DFT results

Formula & Functional & Shortest Si–Mo bond length between adsorbate and surface [Å] & Shortest C–Mo bond length between adsorbate and surface [Å] & Maximum C–H bond distance in the adsorbate [Å] & Maximum C–Si bond distance in the adsorbate [Å] \\
\hline
Si(CH₃)₂ adsorbate on Mo(110) & rev-vdW-DF2 & 2.51 & 2.63 & 1.13 & 1.94 \\